DFT results

monoclinic AgCu2SbO4 (Pm, no. 6); r2SCAN+rVV10; cell volume per atom: 13.2 Å³/atom
K2Cu4Fe2S5 (Cmmm); r2SCAN meta-GGA; cell volume per atom: 18.1 Å³/atom